Crystal & Case & Functional & Remark & Result \\
\hline
clean Cu(111) surface & reaction Ru(EtCp)2 → C14H17Ru* + H* (by C-H scission; Ru(EtCp)2 = bis(ethylcyclopentadienyl)ruthenium) at a full inhibitor layer of thiophene (bound by thiophene → C4H3S* + ½ H2; 4.7 per nm²), less one molecule per cell,, cell footprint 1.48 nm², gas pressure set to 10 Pa & transition-state theory on r2SCAN+rVV10 & not checked against measurements; assumes that the H is carried off; with estimated vibrations & log₁₀ of the net reaction rate per surface site (s⁻¹) at 150 °C, side reactions ignored -10.2; log₁₀ of the net reaction rate per surface site (s⁻¹) at 250 °C, side reactions ignored -8.4; log₁₀ of the net reaction rate per surface site (s⁻¹) at 350 °C, side reactions ignored -7.1 \\
amorphous Si3N4 with 4.3×10¹⁴ cm⁻² NH2 and 4.3×10¹⁴ cm⁻² NH & reaction Ru(cymene)(chd) → Ru(cymene)* + chd (Ru(cymene)(chd) = (1,3-cyclohexadiene)(p-cymene)ruthenium), cell footprint 1.16 nm², gas pressure set to 10 Pa & transition-state theory on optB88-vdW//r2SCAN+rVV10 & r2SCAN+rVV10 missed its lab check on sticking probabilities; a lower path may exist; its edge-sharing tetrahedra may be unusually reactive; one patch of a glass that a learned potential made; the slab has a lower form & log₁₀ of the net reaction rate per surface site (s⁻¹) at 150 °C, side reactions ignored -21.5; log₁₀ of the net reaction rate per surface site (s⁻¹) at 250 °C, side reactions ignored -17.7; log₁₀ of the net reaction rate per surface site (s⁻¹) at 350 °C, side reactions ignored -15.1; log₁₀ of the net reaction rate per surface site (s⁻¹) at 450 °C, side reactions ignored -13.3 \\
clean W(110) surface & reaction Hf(MeCp)2Me2 → C14H19Hf* + H* (by C-H scission; Hf(MeCp)2Me2 = dimethylbis(methylcyclopentadienyl)hafnium) at a full inhibitor layer of acetylacetone (enol) (bound by Hacac → C5H7O2* + ½ H2; 2.7 per nm²), supercell area of 1.48 nm² & r2SCAN+rVV10 & not checked against measurements; a product has no bond to the surface, and might desorb & reaction energy with the products still adsorbed, referenced to the separated reactants 0.31 eV \\
Mo(110) with a (2×1) array of threefold-coordinated O adatoms at a coverage of 0.5 ML & reaction Hf(NMe2)4 → C8H23HfN4* + H* (by C-H scission, on the surface's metal atoms; Hf(NMe2)4 = tetrakis(dimethylamido)hafnium) at a full inhibitor layer of aniline (bound by aniline → C6H6N* + ½ H2; 3.9 per nm²), cell footprint 1.82 nm², gas pressure set to 10 Pa & transition-state theory on rev-vdW-DF2//r2SCAN+rVV10 & not checked against measurements; the inhibitors move aside, over an unknown barrier; with estimated vibrations & Arrhenius activation energy of the reaction from the adsorbed state at 250 °C 1.64 eV; log10(k/s⁻¹) from the adsorbed state at 250 °C -8.0; base-10 logarithm of the reactive sticking coefficient, 250 °C -21.8 \\
clean TiN(100) & tricarbonyl(trimethylenemethane)ruthenium adsorbed on a full inhibitor layer of 2,2,6,6-tetramethyl-3,5-heptanedione (enol) (bound by Hthd → C11H19O2* + ½ H2; 1.7 per nm²), cell footprint 1.78 nm², gas pressure set to 10 Pa & transition-state theory on optB88-vdW//r2SCAN+rVV10 & not checked against measurements; with estimated vibrations & log10 θ_mol,eq (fractional, non-reactive) at 250 °C -8.3 \\
clean TiC(100) & reaction Hf(NMe2)4 → C8H23HfN4* + H* (by C-H scission; Hf(NMe2)4 = tetrakis(dimethylamido)hafnium), supercell area of 1.21 nm² & r2SCAN+rVV10 & this method missed its lab check on barriers & E_TS − E_IS, with the adsorbed state as initial state (IS) 1.17 eV; E_TS − E(separated reactants) -1.48 eV \\
amorphous SiO2 with 4.1 OH per nm² & reaction O-H* + Al(iBu)3 → O-Al(iBu)2* + isobutane (Al(iBu)3 = triisobutylaluminium) at a full inhibitor layer of (dimethylamino)trimethylsilane (bound by SiMe3(NMe2) + H* → SiC3H9* + C2H7N; 2.8 per nm²), less one molecule per cell,, 1.45 nm² cell & optB88-vdW//r2SCAN+rVV10 & not checked against measurements; one patch of a glass that a learned potential made; the slab has a lower form & E_TS − E(separated reactants) -0.65 eV; E_TS − E_IS, with the adsorbed state as initial state (IS) 0.70 eV; shift of the transition-state energy by the inhibitor, inhibited less uninhibited surface, each at its best site 0.58 eV; reaction energy with the products still adsorbed, referenced to the separated reactants -3.09 eV; ΔE_r for non-interacting reactants going to non-interacting products -2.53 eV \\
Si(100)-(2×1) surface with one OH and one H per dimer, all OH on one side of the row, against amorphous SiO2 with an OH density of 4.1 per nm² & initial uptake of tetrakis(ethylmethylamido)hafnium with no inhibitor, 10 Pa precursor partial pressure & transition-state theory on ωB97M-V//r2SCAN+rVV10 (no better than guessing on published processes) & r2SCAN+rVV10 missed its lab check on sticking probabilities; first steps on ideal surfaces, not a film's selectivity; one patch of a glass that a learned potential made; the slab has a lower form; this approach missed its lab check on selectivity; uptake on SiO2 may be too high; uptake on hydroxylated Si may be too high & log10 of the uptake rate on hydroxylated Si over that on SiO2 at 150 °C 0.0; log10 of the uptake rate on hydroxylated Si over that on SiO2 at 250 °C 0.0; log10 of the uptake rate on hydroxylated Si over that on SiO2 at 350 °C 0.0 \\
bare Rh(111) & reaction C5H14NSi* → CH2* + C4H12NSi* at a full inhibitor layer of (dimethylamino)trimethylsilane (bound by SiMe3(NMe2) → SiC5H14N* + ½ H2; 2.0 per nm²), 0.99 nm² cell & r2SCAN+rVV10 & r2SCAN+rVV10's magnetism here may be an artefact & Bader net atomic charge of the reacting Si at the saddle point 2.88 e; Bader net atomic charge of the reacting C at the saddle point -0.96 e; Bader net atomic charge of the reacting N at the saddle point -1.36 e \\
adsorbate-free (010) face of NiSi (Miller indices referred to the Pnma cell with b shortest) & reaction Hf(NMe2)4 → Hf(NMe2)3* + NMe2* (with further changes of bonds; Hf(NMe2)4 = tetrakis(dimethylamido)hafnium), supercell area of 1.13 nm² & optB88-vdW//r2SCAN+rVV10 & not checked against measurements; other bonds change too; the slab has a lower form & reaction energy with the products still adsorbed, referenced to the separated reactants -3.36 eV \\
amorphous Al2O3 film surface with an areal OH density of 7.2/nm² & reaction MoF6 → MoF5* + F* at a full inhibitor layer of butylphosphonic acid (bound by BuPO3H2 + OH* → PC4H10O3* + H2O; 5.4 per nm²), cell footprint 1.11 nm², gas pressure set to 10 Pa & transition-state theory on optB88-vdW//r2SCAN+rVV10 & not checked against measurements; from a constrained structure, not a true saddle; one patch of a glass that a learned potential made; the reference layer relaxed to a lower form; the slab has a lower form; with estimated vibrations & log10(k/s⁻¹) from the adsorbed state at 400 °C -34.0 \\
amorphous HfO2 film surface with an areal OH density of 6.7/nm² & reaction O-H* + HfCl4 → O-HfCl3* + HCl at a full inhibitor layer of 1,2,4-triazole (bound by triazole + OH* → C2H2N3* + H2O; 4.2 per nm²), less one molecule per cell,, supercell area of 1.19 nm² & ωB97M-V//r2SCAN+rVV10 & not checked against measurements; one patch of a glass that a learned potential made; other bonds change too & ΔE_r for non-interacting reactants going to non-interacting products -0.64 eV \\
4H-SiC(0001), with one H on each top Si atom & tetrakis(tert-butoxo)hafnium adsorbed, 1.56 nm² cell & r2SCAN+rVV10 & not checked against measurements; on the hexagonally stacked one of this polytype's two terraces & non-dissociative adsorption energy (negative if bound) -0.68 eV \\
bare c-TaN(100) (distorted) & reaction Ru(EtCp)(dmpd) → Ru(EtCp)* + dmpd* (Ru(EtCp)(dmpd) = (2,4-dimethylpentadienyl)(ethylcyclopentadienyl)ruthenium), cell footprint 1.54 nm², gas pressure set to 10 Pa & transition-state theory on r2SCAN+rVV10 & this method missed its lab check on sticking probabilities; a higher saddle may lie on the way; a structure isn't fully relaxed; an unconfirmed saddle; crowded by its periodic images; its electronic state is in doubt; the adsorbed molecule has a nearly broken bond; the ideal slab's distortion is peculiar to this cell; with estimated vibrations & log₁₀ of the net reaction rate per surface site (s⁻¹) at 150 °C, side reactions ignored -8.6; log₁₀ of the net reaction rate per surface site (s⁻¹) at 250 °C, side reactions ignored -4.4; log₁₀ of the net reaction rate per surface site (s⁻¹) at 350 °C, side reactions ignored -1.5; log₁₀ of the net reaction rate per surface site (s⁻¹) at 450 °C, side reactions ignored 0.5 \\
bare W-terminated (0001) WC & reaction Ru(EtCp)2 → C14H17Ru* + H* (by C-H scission; Ru(EtCp)2 = bis(ethylcyclopentadienyl)ruthenium) at a full inhibitor layer of (dimethylamino)trimethylsilane (bound by SiMe3(NMe2) → SiC4H12N* + CH3*; 1.1 per nm²), cell footprint 0.88 nm², gas pressure set to 10 Pa & transition-state theory on r2SCAN+rVV10 & not checked against measurements; an unconfirmed saddle; assumes that the H is carried off; crowded by its periodic images; with estimated vibrations & log₁₀ of the net reaction rate per surface site (s⁻¹) at 150 °C, side reactions ignored 3.7; log₁₀ of the net reaction rate per surface site (s⁻¹) at 250 °C, side reactions ignored 2.9; log₁₀ of the net reaction rate per surface site (s⁻¹) at 350 °C, side reactions ignored 2.3 \\
amorphous InGaZnO4 with 6.9 OH per nm² & reaction O-H* + Hf(MeCp)2Me(OMe) → O-Hf(MeCp)2Me* + MeOH (Hf(MeCp)2Me(OMe) = methoxo(methyl)bis(methylcyclopentadienyl)hafnium), 1.16 nm² cell & HSE06-D3(BJ)//r2SCAN+rVV10 & not checked against measurements; one patch of a glass that a learned potential made; the slab has a lower form & reaction energy with the products still adsorbed, referenced to the separated reactants -1.94 eV; ΔE_r for non-interacting reactants going to non-interacting products -0.95 eV; product desorption energy 0.99 eV \\